DFT results

ScPdGa5 [P4/mmm] | MS1 | density of states within about 0.2 eV of the Fermi level: 0.327 states/eV per atom
Mg4Mn4SnSi2Ge [I4mm] | PET-OMat-S (machine-learned potential) | highest zone-centre vibration of the computed cell: 338.7 cm⁻¹ | energy of mixing from Mg4Mn4Si3Ge and Mg4Mn4Sn3Ge in the I4mm structure: 21.00 meV/atom
Li2Ge2AsP [Pm] | B3PW91 | volume: 19.8 Å³ per atom
MgLu3N [Pm-3m] | r²SCAN | bulk modulus: 87 GPa
K2BaMo2O8 [R-3m], +2% uniaxial deformation along [1-100], cell otherwise fixed | r²SCAN | energy relative to the unstrained cell: 1.136 meV/atom | uniaxial stress, positive in tension: 1.039 GPa
SrAg5In [I-4m2] | r²SCAN | calculated band gap: 0.00 eV
Hf3N [R-3c] | GGA-PBEsol | volume: 16.9 Å³ per atom
Sc2InAlN4 [P3m1] | r²SCAN | hole mass (harmonic mean over directions): 0.632 m_e
SrCaPt2Ga [Imm2] | DFT-LDA (remark: doubtful: it includes the strain energy of another functional's geometry) | formation energy: -0.87 eV per atom
Nb2Fe3Sn2 [R3m], in the Nb2Ru3Sn2 lattice | mBEEF | calculated band gap: 0.84 eV
TbRu2B2 [I4/mmm] | HSEsol | magnetic moment: 1.22 μB per atom
molybdenum mononitride [P6_3/mmc], biaxially strained by -1.2% in the (11-20) plane | r²SCAN+SOC | density of states within about 0.2 eV of the Fermi level: 0.355 states/eV per atom | energy relative to the unstrained cell: 7.142 meV/atom | mean in-plane stress, positive in tension: -9.675 GPa
Sr2CdAsSb [Cmc2_1], biaxially strained by +1% in the (010) plane | r²SCAN | calculated band gap: 0.74 eV
MgIn2SnN4 [I-42m], on the lattice of MgGa2SnN4 | GGA-PBEsol | calculated band gap: 0.74 eV
Mo2PtAu [Cmmm] | r²SCAN | volume: 15.6 Å³ per atom
NiGe [P4/nmm], on the lattice of NiSi | DFT-LDA (remark: without LO-TO splitting) | highest zone-center phonon: 347 cm⁻¹
SrCrF6 [R-3m] | r²SCAN (remark: doubtful: the run may have ended in a false, metastable or unconverged electronic or spin state) | lowest optical phonon at the zone centre (negative if imaginary): -706.7 cm⁻¹
La3YPd4O10 [Pm] | r²SCAN | volume: 13.7 Å³ per atom
K3AlGa2Sb3H3 [Cm] | r²SCAN+D4 (remark: doubtful: it includes the strain energy of another functional's geometry) | energy of mixing from KAlSbH and KGaSbH in the R3m structure: 1.733 meV/atom
La2AuCuGe2 [P-6m2] | GGA-PBEsol (remark: without LO-TO splitting) | highest zone-center phonon: 210 cm⁻¹
KCdSbCl6 [P312], biaxially strained by -2% in the (0001) plane | SevenNet-0+D3(BJ) (machine-learned potential) | volume: 29.8 Å³ per atom
Hf2MoIn [P4/mmm] | PET-OMat-S (machine-learned potential) | bulk modulus: 117 GPa
Na3NbSe4 [I-43m] | PET-OMat-S (machine-learned potential) | volume: 26.7 Å³ per atom
PdPtNi2 [P4/mmm] | EAM (force field) | shear modulus (Hill average): 54.93 GPa | Young's modulus (Hill average): 150.9 GPa | elastic constant C11: 248.5 GPa | elastic constant C12: 166.1 GPa | elastic constant C13: 182.2 GPa | elastic constant C33: 225.2 GPa